Computed values

- α-aluminium oxide in R-3c, no. 167, S-for-O substitution (SO): HSE nearest-neighbour S–O distance, charge state +5 1.52 Å, off-center displacement of S (charge state +5) 1.37 Å